{"formula": "Ga2 Ir2 La1 (100) surface", "sg": "P4/nmm, #129", "case": "4.3 Å thick", "xc": "BLYP", "electron work function [eV]": 3.13}
{"formula": "Ta2 Te3", "sg": "P21/m, #11", "case": "two-dimensional structure, 1 layer thick", "xc": "LDA", "electron work function [eV]": 4.50}
{"formula": "Pd3 Pt5 (110) surface", "sg": "P4/mmm, #123", "case": "7.8 Å thick", "xc": "HSE06", "electron work function [eV]": 5.48}
{"formula": "Ag4 Cu3 (001) surface", "sg": "C2/m, #12", "case": "7.5 Å thick", "xc": "PBEsol", "electron work function [eV]": 4.23}
{"formula": "Ba1 Ga2 Mg1 Zn2 (11-20) surface", "sg": "P-3m1, #164", "case": "8.8 Å thick", "xc": "PBEsol", "electron work function [eV]": 3.53}
{"formula": "In1 Mg1 Sc1 Zn1 (110) surface", "sg": "F-43m, #216", "case": "12.0 Å thick", "xc": "LDA", "electron work function [eV]": 3.94}
{"formula": "YIrPtSi2", "sg": "P4/nmm", "case": "(100) surface, 8.2 Å film", "xc": "r2SCAN+D3(BJ)-ATM", "electron work function [eV]": 4.44}
{"formula": "Au2 Pd1 Zn6 (100) surface", "sg": "C2/m, #12", "case": "8.3 Å thick", "xc": "r2SCAN", "electron work function [eV]": 4.23}
{"formula": "Pd4 Si1", "case": "film with its surfaces parallel to the (101) planes, thickness ~9 Å, Ag replacing the outermost Pd atoms", "xc": "vdW-DF2", "electron work function [eV]": 4.83}
{"formula": "Co2 P2 Th1 (100) surface", "sg": "P4/nmm, #129", "case": "6.0 Å thick", "xc": "r2SCAN", "remark": "doubtful", "electron work function [eV]": 3.80}
{"formula": "As1 Sc1 Te1", "case": "film with its surfaces parallel to the (010) planes, ca. 8 Å thick, in the ordered crystal's own setting, outermost As sites occupied by Sb", "xc": "r2SCAN", "electron work function [eV]": 4.74}
{"formula": "Se1 Te1 W1", "case": "gallium on the tungsten site (GaW) in a sheet, 12.5% Ga substitution", "xc": "PBEsol", "remark": "doubtful", "electron work function [eV]": 4.93}